At the HSE06 on r²SCAN geometries level, a Zn atom (neighbours O at 1.87, 1.99, 1.99 and 2.07 Å; nearest metal Ga at 2.93 Å; 2.57 Å from the defect) at interstitial H (charge 0; as H on metal; nearest metals Zn at 2.0 Å, Ga at 2.5 Å, Zn at 2.6 Å, Ga at 2.8 Å and Ga at 3.2 Å) in InGaZnO4 in the amorphous phase (remark: a learned potential made the glass; the structure isn't a minimum in HSE06; this form is never the stable one in HSE06) shows a s-like net spin within the atom's PAW radius of -0.002 electrons, a p component of the local spin magnetization in the PAW sphere of -0.002 electrons and a d contribution to the atomic spin moment inside the PAW sphere of 0.002 electrons.